r²SCAN+rVV10 run on VTcN4H4 [Pbcm] finished: E_f = -0.54 eV/atom
r2SCAN meta-GGA run on La3Rh2As2O4 [I4/mmm, tetragonal] finished: E_f = -2.55 eV/atom